α-cristobalite SiO2(101) with 4.9 single silanols per nm², band of the torsion of OH bonded to Si (2 modes per cell) at the reacting site before the step O-HfCl3* + glycol → O-HfCl2(OCH2CH2OH)* + HCl (earlier: HfCl4 binds at O-H and loses Cl as HCl), 1.6 nm² cell / r2SCAN+rVV10 (remark: not checked against measurements; less sure, as it couples to atoms that were held) / integrated IR absorption intensity per cell, polarised along the surface normal 20 km/mol